Simulation summary

ordered LaNi2Sb1.5P0.5 (space group P-4m2) was studied in DFT (r2SCAN), where its mean atomic volume equals 19.1 A^3/atom. Within DFT (r2SCAN), Ca3Al2Ge4 (space group C2/m) is found to have a mean atomic volume of 23.2 A^3/atom. Within DFT (r2SCAN), Mg3MnNi8 (space group R3m) is found to have a mean atomic volume of 12.6 A^3/atom. Co2Ni3Ir (space group C2/m) was studied in DFT (r2SCAN), where its mean atomic volume equals 11.4 A^3/atom. Within DFT (r2SCAN), Y5Al4 (space group C2/m) is found to have a mean atomic volume of 26.2 A^3/atom. W9CoAl3C3 (space group P63/mmc) was studied in DFT (r2SCAN), where its mean atomic volume equals 13.2 A^3/atom. NaLiFeI5 (space group C2/c) was studied in r²SCAN+U+rVV10, where its mean atomic volume equals 36.8 A^3/atom. Within DFT (r2SCAN), ordered Zr0.5Ti0.5Fe (space group Fm-3m) is found to have a mean atomic volume of 15.2 A^3/atom. Na4Dy3PuS8 (space group R-3m) was studied in DFT (r2SCAN), where its mean atomic volume equals 22.9 A^3/atom. Within DFT (r2SCAN), Co2Pt9Cu (space group P4/mmm) is found to have a mean atomic volume of 14.5 A^3/atom. Hf4CoRh3 (space group I4/mmm) was studied in DFT (r2SCAN), where its mean atomic volume equals 17.0 A^3/atom. Sc6FeAg2 (space group Amm2) was studied in DFT (r2SCAN), where its mean atomic volume equals 21.2 A^3/atom.